Calculated properties

intermediate in the gas-phase exchange of ligands between Zr(CH$_{3}$)F$_{3}$ and Al(CH$_{3}$)$_{3}$ to give Zr(CH$_{3}$)$_{2}$F$_{2}$ and Al(CH$_{3}$)$_{2}$F, singlet spin state, has both the bonds the reaction breaks and those it forms, lies off the path
functional: ωB97M-V//ωB97X-D3(BJ)
remark: not checked against measurements
ΔH(298 K) relative to separated reactants: -81.2 kJ/mol

(010) surface of fluorinated β-Ga$_{2}$O$_{3}$, 11.6 F atoms/nm², reaction Ga(acnac)3* → Ga vacancy + Ga(acnac)3(g) (acnac = 4-iminopent-2-en-2-olate) at a top Ga atom (originally bonded to 3 F and 2 O), surface area of 1.37 nm² per cell
functional: HSE06-D3(BJ)//r2SCAN+rVV10
remark: not checked against measurements; a state may be metastable; the surface is metastable, as it has a lower form
E$_{des}$ of the etch product: 5.86 eV

HfB$_{2}$ [P6/mmm, no. 191], one extra Ag atom, kick-out configuration on an B site
functional: r2SCAN
magnetic moment on the Ag atom: 0 μ_B
relaxation volume ΔV$_{rel}$: 29.2 Å^3
d$_{min}$(Ag-B): 2.06 angstrom
d$_{min}$(Ag-Hf): 2.64 angstrom

gas-phase dissociative electron attachment e⁻ + SeMe(NEt2) → SeMe⁻ + NEt2
functional: r2SCAN-D4//ωB97X-D3(BJ)
remark: not checked against measurements
thermochemical threshold E$_{th}$(0 K): 0.12 eV

LuAlSi [Cmcm, no. 63]
functional: r2SCAN+SOC + Boltzmann transport
remark: the same calculation in r2SCAN missed its lab check
electron mean free path λ along a at 295 K, from the ρλ product and the phonon-limited resistivity: 11.9 nm
electron mean free path λ along b at 295 K, from the ρλ product and the phonon-limited resistivity: 11.6 nm
c-axis electron mean free path at 295 K, ρλ/ρ$_{ph}$: 15.3 nm
current-weighted average electronic mean free path in the a direction at 295 K: 13.5 nm
b-axis electron mean free path at 295 K (current-weighted average): 12.2 nm
current-weighted electron MFP along c at 295 K: 17.6 nm

α-Al$_{2}$O$_{3}$ [R$\bar{3}$c, no. 167], sulfur on the oxygen site, charge +1, spin 1/2, about C2 symmetry, nucleus: O with 4 Al at 1.83 to 1.98 Å, 2.91 Å from the atom with the most spin, mean of 2 alike
functional: DD-PBE0 on HSE06 geometries
remark: this charge is never the stable one
a$_{iso}$(¹⁷O): -2.63 MHz
axial component of the ¹⁷O hyperfine tensor, (A∥ − A$_{iso}$)/2: -2.17 MHz
N↑ − N↓ in the atom's Voronoi cell: 0.011 electrons

transition structure for gas-phase O-atom transfer, Mo(CH$_{2}$CHCHCH$_{2}$)$_{2}$ + N$_{2}$O → MoO(CH$_{2}$CHCHCH$_{2}$)$_{2}$ + N$_{2}$, triplet pathway
functional: ωB97X-D3(BJ)
length of the N-O bond being cleaved: 1.54 angstrom
bond order (Mayer) of the N–O bond undergoing cleavage: 0.60
length of the developing molybdenum–oxygen bond: 2.08 angstrom
Mayer's bond order for the nascent molybdenum-oxygen bond: 0.70

Ge(100)-(2×1) with one OH and one H coadsorbed on each dimer in a non-alternating arrangement along the row, C atom (in C4H12NSi; bonded to 3 H and C; one of 2 alike) of the adsorbed product of the step O-H* + SiH2(NEt2)2 → O-SiH2(NEt2)* + HNEt2, surface coverage 0.78 nm⁻²
functional: r2SCAN on r2SCAN+rVV10 geometries
remark: the product may have lower forms
Bader charge on C in the ground state: 0.00 e
Bader charge on core-ionised C, counting the hole's positive charge: -1.09 e
gain in QTAIM electron population of the adsorbate due to the core hole (exaggerates the charge transfer): 0.07
peak-to-peak variation of the initial-state carbon 1s shift among like atoms: 0.13 eV

lone Au adatom at a step of Ag(100) whose edge runs along a close-packed row
functional: transition-state theory on r2SCAN+rVV10
remark: this method missed its lab check on barriers; the prefactor is assumed, and may be tenfold off
single-path rate of adatom descent at the step via atomic exchange at 25 °C: 7500 s⁻¹
single-path rate of adatom descent at the step via atomic exchange at 100 °C: 370000 s⁻¹
single-path rate of adatom descent at the step via atomic exchange at 250 °C: 3.1e+07 s⁻¹
single-path rate of adatom descent at the step via atomic exchange at 400 °C: 3.6e+08 s⁻¹

InN (P63mc) with Ge on 1.39% of the In sites (4.5×10²⁰ cm⁻³), periodic array of neutral dopants, at the undoped r2SCAN lattice, no spin-orbit coupling
functional: TASK on r2SCAN geometries
remark: the same calculation in HSE06 missed its lab check
optical effective mass along the c axis (undoped host, rigid bands, same electron concentration): 0.288 mₑ
Drude effective mass transverse to the c axis of the dopant-free host with the same number of electrons in rigid bands: 0.318 mₑ

the reaction CH3N(CH3)CH2CH2N* → CH3N(CH2)CH2CH2N* + H* on Al-terminated Ni2Al3(10-11)
functional: RPBE//rev-vdW-DF2
activation energy (E$_{a}$) relative to the adsorbed reactant state: 1.51 eV

m-ZrO$_{2}$, tin on the zirconium site, charge -1, spin 1/2, about C1 symmetry, nucleus: O with 3 Zr at 2.12 to 2.21 Å, 2.53 Å from the atom with the most spin
functional: DD-PBE0 on HSE06 geometries
remark: this charge is never the stable one
a$_{iso}$(¹⁷O): -30.7 MHz
axial component of the ¹⁷O hyperfine tensor, (A∥ − A$_{iso}$)/2: -5.34 MHz
¹⁷O nuclear quadrupole coupling e²Qq/h: 0.90 MHz
N↑ − N↓ in the atom's Voronoi cell: 0.045 electrons

vacancy-compensated Mg-doped Pca2₁ Hf$_{0.25}$Zr$_{0.75}$O$_{2}$, Mg on 3.12% of cation sites and vacancies on 1.56% of O sites, σ = 0, Zr$_{24}$Hf$_{7}$MgO$_{63}$ SQS (one configuration), monodomain, direction 1 = longest axis, direction 3 = +P defined from the fluorite structure
functional: PBEsol
remark: not checked against measurements
d33: -2.0 pm/V
d31: -2.1 pm/V
d32: -3.0 pm/V
d15: -3.0 pm/V
d24: 9.4 pm/V
clamped-film piezoelectric coefficient d33,f along c: -3.64 pm/V

a shorted capacitor of wurtzite Al0.67Sc0.33N (0001) between W(110) electrodes, 8 cation planes thick, ordered alloy with zigzag chains of the rarer cation, bcc W strained to fit the film, abrupt single-domain model, with 1/3 N removed for each outermost cation at its top interface, polarized toward the top interface, at the interface that the polarization points away from
functional: r2SCAN+rVV10
remark: not checked against measurements
distance between the film's outermost cation plane and the first electrode plane: 2.57 angstrom
vertical buckling in the electrode's terminating layer at the interface: 0.26 angstrom
σ$_{Bader}$ (electrode half next to the interface): 3.26 e/nm²
mean Bader charge q$_{Bader}$ of the film's outermost N: -2.01 e
Δz$_{max}$ of the film's N beyond its outermost cations: 0.91 angstrom

amorphous In-Ga-Zn oxide (In:Ga:Zn = 2:1:2), O atom (bonded to 1 In, 1 Ga and 1 Zn; 3.89 Å from the defect) at an O vacancy (charge 0; the missing O was bonded to 2 In and 2 Ga; nearest metals In at 1.9 Å, Ga at 2.1 Å, Ga at 2.2 Å, In at 2.4 Å and Zn at 2.9 Å)
functional: r2SCAN
remark: such values missed their lab check; a learned potential made the glass; it may ionize in a larger cell
C_Q(¹⁷O): 5.74 MHz
electric-field-gradient (EFG) asymmetry η: 0.41

uncovered, distorted (100) face of TaN in its cubic phase, C atom (bonded to O and 2 C, and to Ta of the surface) of intact adsorbed acetone, surface coverage 0.65 nm⁻²
functional: RPBE ΔSCF on r2SCAN+rVV10 geometries
remark: not checked against measurements; the thin slab distorts; the surface is metastable, as it has a lower form; the slab is probably too thin, so it may be 0.4 eV off
core-level C 1s binding-energy shift (relative to C bonded to O and 2 C in gaseous acetone, after adding the adsorbate-free surface's work function): -5.31 eV

decomposition of adsorbed Rh(CH$_{2}$CHCH$_{2}$)(CO)$_{2}$ to adsorbed Rh(CO)$_{2}$ and CH$_{2}$CHCH$_{2}$ over Al/Rh-terminated RhAl(110) with 15.8 preadsorbed rhodium atoms per square nanometer, in-plane cell area 1.01 nm²
functional: RPBE//rev-vdW-DF2
remark: the saddle is mainly another motion than the bond's breaking
E$_{TS}$ relative to the gas-phase reactant: -0.34 eV

gaseous GaF3(py), name: trifluoro(pyridine)gallium
functional: binary-encounter-Bethe (BEB) theory on G0W0 levels//ωB97X-D3(BJ)
remark: not checked against measurements
total ionisation cross section σ$_{ion}$ for 12 eV electrons: 0.0899 Å²
total ionisation cross section σ$_{ion}$ for 15 eV electrons: 1.06 Å²
total ionisation cross section σ$_{ion}$ for 20 eV electrons: 4.31 Å²
total ionisation cross section σ$_{ion}$ for 30 eV electrons: 9.95 Å²
total ionisation cross section σ$_{ion}$ for 50 eV electrons: 15.7 Å²
total ionisation cross section σ$_{ion}$ for 70 eV electrons: 17.6 Å²

monoclinic HfO2 [P21/c], W on Hf's site next to a vacancy of O, on the O site with 3 Hf neighbours at a mean 2.08 Å, net spin 2 μB at charge +2 and 1 μB at charge +1, in a metastable form at charge +2 and +1
functional: r2SCAN
remark: the host also self-traps holes; such energies were too low in their lab check
E$_{em}$^vert (h⁺ capture, initial q = +1): 1.68 eV
Franck-Condon photoionization energy for hole release from charge +2: 3.49 eV

GaN(10$\bar{1}$0) whose top Ga and N atoms bear one F and one H respectively, with 3 F substituted for each of 4.1 N per nm², removal of one surface atom as GaF3(g), surface area of 0.99 nm² per cell
functional: rev-vdW-DF2//r2SCAN+rVV10
remark: not checked against measurements; an upper bound
E$_{rem}$, lowest value among the sites found, any ligands sourced from the surface: 1.97 eV

reaction in which H$_{2}$O$_{2}$ in water oxidizes the silicon–tin bond of the SiGeSn model cluster SiH$_{2}$(OH)-SnH$_{3}$, 3 more waters included explicitly, 1 mol dm⁻³ etchant, oxidation proceeds stepwise
functional: ωB97M-V/SMD//B3LYP-D4
remark: this method missed its lab check
log10 of the per-bond transition state theory rate in s⁻¹ at 25 °C in 1 M etchant: -0.5
common logarithm of the per-bond second-order rate constant k$_{2}$ in L mol⁻¹ s⁻¹ (Eyring theory, 25 °C, infinite dilution): -0.5

fragmentation of surface-bound RhH(PF$_{3}$)$_{4}$ into surface-bound RhH(PF$_{3}$)$_{3}$ and PF$_{3}$ on the (111) face of rhodium initially covered by 1.9 PF$_{3}$/nm², in-plane cell area 1.57 nm²
functional: rev-vdW-DF2
transition-state Rh–P bond length for the bond being broken: 2.80 angstrom
rigid-slab imaginary frequency at the first-order saddle point, given as a positive number: 55 1/cm
net charge on the adsorbate at the saddle point (Bader partitioning): -0.43 e
zero-point energy contribution to the forward activation barrier: 0.00 eV

amorphous In-Zn mixed oxide with a molar In-to-Zn ratio of 5:1, In atom (bonded to 6 O; 3.26 Å from the defect) at an O vacancy with one H 2.8 Å away (charge -1; as H on metal; the missing O was bonded to 3 In; the metals nearest to the vacant site are In at 1.5 Å, In at 1.9 Å, In at 2.3 Å, In at 2.8 Å and In at 3.4 Å)
functional: HSE06 on r2SCAN geometries
remark: such values missed their lab check, which had only other elements; a learned potential made the glass; metals trap two of the electrons, and in HSE06 such forms are almost never as stable as charge +1
¹¹⁵In C_Q: 220 MHz

aqueous oxidation of the Si-Ge bond of SiH2-Ge on an edge of a ten-atom cage cut from silicon and capped with H, as on a (100) face, with Si elsewhere (a cluster model of SiGe) by H2O2, 3 more waters included explicitly, 1 mol dm⁻³ etchant, oxidation proceeds stepwise
functional: r2SCAN-D4/SMD//B3LYP-D4
remark: this method missed its lab check; the change with temperature is unreliable; ωB97M-V's barriers for Ge and SiGe are far above those from measured etch rates
log10 of the per-bond transition state theory rate in s⁻¹ at 80 °C in 1 M etchant: -1.3